crystal, space group, theory, field gradient Vzz (Cd) [×10²¹ V/m²], field gradient's asymmetry (Cd), field gradient Vzz (S) [×10²¹ V/m²], field gradient's asymmetry (S), quadrupole coupling size (S) [MHz], highest NQR line (S) [MHz]
C8H8CdN6S2, "P2_1/c, no. 14", r2SCAN+rVV10, 13.3, 0.84, 21.1, 0.14, 35.4, 17.8